{"compound": "(11-20)-oriented Hf2CSe MAX phase surface", "system": "5.1 Å slab", "method": "HSE", "work function [eV]": 3.7}
{"compound": "trigonal HfTaSe3Te", "space_group": "P3m1, trigonal", "system": "neutral vacancy on the Se sublattice (site 1 of 3), supercell of 24 atoms", "method": "BEEF-vdW", "density of states within about 0.4 eV of the Fermi level [states/eV per atom]": 0.535}
{"compound": "orthorhombic ordered K2Na0.75Li0.25P", "space_group": "Imm2, orthorhombic", "method": "HSE", "calculated band gap [eV]": 1.1}
{"compound": "rhombohedral ordered Sb2S0.5Se0.5Te2", "space_group": "R3m, rhombohedral", "system": "neutral vacancy on the Te sublattice (site 3 of 4), supercell of 40 atoms", "method": "HSE06+D3(BJ)", "calculated widest gap near the Fermi level [eV]": 0.295, "calculated gap between filled and empty levels [eV]": 0.295}
{"compound": "monoclinic ordered Cd0.5Zn0.5Se0.75Te0.25", "space_group": "Pm, monoclinic", "system": "neutral antisite Te on the Cd sublattice (site 3 of 4), supercell of 32 atoms", "method": "vdW-DF-C09", "remark": "doubtful: the moment doesn't fit the electron count, so bands are partly filled on this k-mesh", "net spin moment of the cell [μB]": 0.627, "largest spin moment on one atom [μB]": 0.306}
{"compound": "tetragonal LaCuZnGa2", "space_group": "I-4m2, tetragonal", "system": "Co atom occupying a Cu lattice site, site fraction 1/5", "method": "r²SCAN", "substitution energy [eV]": 0.4}
{"compound": "trigonal NiAgCu2Al6", "space_group": "P3m1, trigonal", "method": "DFT-LDA", "density of states within about 0.4 eV of the Fermi level [states/eV per atom]": 0.270}
{"compound": "SrCu2Sn", "space_group": "P63/mmc", "method": "HSE", "calculated band gap [eV]": 0.0}
{"compound": "ZrNbSe4", "space_group": "P2/m", "system": "sheet, 2 layers", "method": "r²SCAN", "work function [eV]": 5.2}
{"compound": "La3CuO6", "space_group": "P2/m", "system": "(110) surface, 6.3 Å film", "method": "r²SCAN", "ionization energy [eV]": 5.3}
{"compound": "(11-20)-oriented rhombohedral Mg4Au3Cu surface", "space_group": "R-3m, rhombohedral", "system": "9.1 Å slab", "method": "HSE", "calculated band gap [eV]": 0.0}
{"compound": "trigonal Ta4Nb4CN3", "space_group": "P3m1, trigonal", "system": "neutral N self-interstitial, supercell of 48 atoms", "method": "WC", "density of states within about 0.4 eV of the Fermi level [states/eV per atom]": 0.428}
{"compound": "monoclinic W2Ru3Ir3", "space_group": "Pm, monoclinic", "system": "neutral antisite W on the Ir sublattice (site 1 of 3), supercell of 32 atoms", "method": "HSE", "density of states within about 0.4 eV of the Fermi level [states/eV per atom]": 0.408}
{"compound": "TaPt2Ni", "space_group": "Pmmn", "system": "Ti substituting for Ta, 1 in 8", "method": "GGA-PBEsol", "substitution energy [eV]": -0.4}
{"compound": "(311)-oriented cubic gold surface", "space_group": "Im-3m, cubic", "system": "12.2 Å slab", "method": "HISS", "remark": "doubtful: it includes the strain energy of another functional's geometry", "surface energy [J/m²]": 0.9, "measured": "Au (Fm-3m): mean surface energy 1.41 J/m² (at melting point, in vacuum, zero creep)"}
{"compound": "L12 AuCu3", "space_group": "Pm-3m, cubic", "system": "Rh atom occupying a Cu lattice site, Rh doping level: 8.33%", "method": "r²SCAN", "mean distance from the doped site to its 12 nearest neighbours [Å]": 2.670, "change in volume per atom [%]": 1.207}